Calculated properties

Within PBE, an atomically thin sheet of ordered PbSi2As1.5P1.5 (at the lattice parameters of Si4Ge2As3P3) (remark: doubtful) is found to have an E_vac − E_VBM of 4.96 eV.
An atomically thin sheet of Sn3V2O8 was studied in PBEsol, where its E_vac − E_VBM equals 5.70 eV.
An atomically thin sheet of SnBiSbTe4 (isotropic in-plane strain of -1.5%) was studied in PBE, where its E_vac − E_VBM equals 4.91 eV.
An atomically thin sheet of WS2 (tungsten(IV) sulfide) (at the lattice parameters of WSe2) was studied in HSE06, where its E_vac − E_VBM equals 5.91 eV.
Within PBE, a sheet of WMoSe4 is found to have an E_vac − E_VBM of 5.21 eV.
Within LDA, an atomically thin sheet of ordered In0.5Ga0.5S (remark: doubtful) is found to have an E_vac − E_VBM of 6.74 eV.
Within PBEsol, an atomically thin sheet of P2Se3 (diphosphorus triselenide) (εyy = +2%, other strain components zero, y in-plane and ⊥ shortest lattice vector) is found to have an E_vac − E_VBM of 5.46 eV.
Within PBE, a sheet of WMo2S4TeSe (+3% biaxial strain in its plane) (remark: doubtful) is found to have an E_vac − E_VBM of 5.17 eV.
Within PBEsol, an atomically thin sheet of GaSb3SeTe5 (remark: doubtful) is found to have an E_vac − E_VBM of 4.89 eV.
An atomically thin sheet of BiSbN2F2 was studied in HSE06+D3(BJ), where its E_vac − E_VBM equals 7.12 eV.
Within HSE06@PBE, a sheet of ZnO (+0.75% biaxial strain in its plane) is found to have an E_vac − E_VBM of 5.64 eV.
An atomically thin sheet of ZrSSe (isotropic in-plane strain of +1.5%) was studied in r2SCAN (remark: doubtful), where its E_vac − E_VBM equals 6.30 eV.